Computed values

According to r2SCAN+rVV10, VSb2Se4 (C2/m) has an isochoric specific heat at 298 K of 0.275 J/(g K). According to HSE06 + SOC, mobile electrons in C6H5O3PSn (Cc) has a Seebeck coefficient at 900 K (doping 1e+18 per cm³) of -768 μV/K, a Seebeck coefficient at 900 K (doping 1e+19 per cm³) of -570 μV/K, a Seebeck coefficient at 900 K (doping 1e+20 per cm³) of -371 μV/K and a Seebeck coefficient at 900 K (doping 1e+21 per cm³) of -170 μV/K. According to r2SCAN, La4Ti3O12 (R-3) has a rms displacement along one axis at 298 K (La) of 0.078 Å, a rms displacement along one axis at 298 K (Ti) of 0.062 Å and a rms displacement along one axis at 298 K (O) of 0.090 Å. At the HSE06 level, M'-TaGdO4 shows an electronic permittivity of 4.16, a refractive index of 2.04, a birefringence of 0.096, a reflectance below the gap of 0.117 and an electronic polarisability of 9.28 Å³ per formula unit. According to r2SCAN+rVV10, ordered W0.25Mo0.75Se2 (P-6m2) has a percent change of axes for 1 percent of volume (a) of 0.12 and a percent change of axes for 1 percent of volume (c) of 0.76. According to r2SCAN, rutile TiO2 (P42/mnm) has a hole Frohlich coupling of 2.56, a hole polaron binding of 246 meV, a hole polaron mass of 3.7 m_e and a mean longitudinal polar phonon of 93 meV. According to r2SCAN, LaHO (P4/nmm) has a rms displacement at 298 K (La, c) of 0.069 Å, a rms displacement at 298 K (La, perpendicular to c) of 0.068 Å, a rms displacement at 298 K (O, c) of 0.088 Å, a rms displacement at 298 K (O, perpendicular to c) of 0.084 Å, a rms displacement at 298 K (H, c) of 0.147 Å and a rms displacement at 298 K (H, perpendicular to c) of 0.152 Å. According to HSE06 + SOC, BaLi2Si (Pmmn) has a undoped Seebeck coefficient with scattering by density of states (300 K) of -15 μV/K, a undoped Seebeck coefficient with scattering by density of states (600 K) of -10 μV/K and a undoped Seebeck coefficient with scattering by density of states (900 K) of -5 μV/K.